First-principles data

HSE12s predicts that the (100) surface of SrMgZnGa2 (I-4m2) (4.4 Å film) has a calculated band gap of 0.00 eV.

BEEF-vdW predicts that a (110)-oriented film of ordered Sr<sub>1.5</sub>Ca<sub>0.5</sub>Zn (about 8 Å thick, with Ba for the outermost Ca) has a calculated band gap of 0.00 eV.

PET-OMat-S (machine-learned potential) predicts that an As dopant on a Te site in Ge<sub>3</sub>Se<sub>2</sub>Te (P2<sub>1</sub>/m, #11) (1 in 8) has a substitution energy of 0.48 eV.

HSE06 gives a neutral interstitial N atom in Ca<sub>2</sub>Cu<sub>3</sub>AlGe<sub>4</sub> (P-4m2, #115) (30-atom cell, from the pure elements) (remark: doubtful: it includes the strain energy of another functional's geometry) a formation energy of 1.55 eV.

HISS+SOC predicts that In3GaSb4 (Amm2) has a calculated band gap of 0.47 eV.

HSE06 gives the (010) surface of ZnSe (Pmmn) (18.4 Å film) a mean distance to the nearest neighbour of 2.446 Å, a distance between the film's outermost nuclei of 16.60 Å and a shortest distance between two atoms of 2.402 Å.

r²SCAN+D3(BJ)-ATM gives a (010)-oriented CaIrO<sub>4</sub> surface (P2<sub>1</sub>/c, #14) (5.1 Å film) an ionization potential of 5.65 eV.

optB88-vdW predicts that a (11-20)-oriented Y<sub>2</sub>SSeH<sub>2</sub> surface (P-3m1, #164) (7.5 Å film) (remark: doubtful: it includes the strain energy of another functional's geometry) has a surface energy of 1.25 J/m2.

rVV10 predicts that a freestanding sheet of ruthenium diselenide (C2/m, #12) (3 layers) has a calculated band gap of 0.36 eV. When bulk RuSe2 (Pa-3) is measured, the band gap is 0.9 eV.

r²SCAN gives TaNbN2 (P-6m2) a density of states within about 0.2 eV of the Fermi level of 0.045 states/eV per atom.

GGA-PBEsol predicts that Ca2ScSbO6 (P21/c) has a volume of 12.1 Å³/atom.

BLYP predicts that a neutral Si vacancy (next to 2 Mo, 6 Si, 2 Ta and 2 Ti) in TiMo<sub>2</sub>TaSi<sub>4</sub> (Pmm2, #25) (32-atom cell) has a density of states within about 0.4 eV of the Fermi level of 0.560 states/eV per atom.

MACE-MPA-0 (machine-learned potential) gives Ba<sub>6</sub>Al<sub>3</sub>InO<sub>12</sub> (Amm2, #38) a volume of 16.0 Å³/atom.

HSE06 predicts that the (010) surface of CoGa2 (Fddd) (6.5 Å film) has a calculated band gap of 0.00 eV.

MACE-MPA-0 (machine-learned potential) predicts that a neutral Si vacancy in RhPtSi (F-43m, #216) (48-atom cell, from the pure elements) has a formation energy of 3.72 eV.

GGA-PBEsol predicts that a (10-10)-oriented BaSr<sub>2</sub>Ag<sub>6</sub> surface (P6/mmm, #191) (21.4 Å film) has a surface energy of 0.78 J/m2.